Calculated properties

* CdHg2SSe2 (#36), (1 0 0) slab, 19.2 Å film: HSE06 VBM depth below vacuum 6.07 eV
* Zr2VFe3 (#166), Hf replacing Zr (Hf(Zr)), 1 in 8: r²SCAN (remark: doubtful) lattice parameter a 5.089 angstrom, c-axis length 12.28 angstrom, mean distance between the dopant and its 16 nearest neighbours 2.995 angstrom, relative change in volume per atom -0.386 %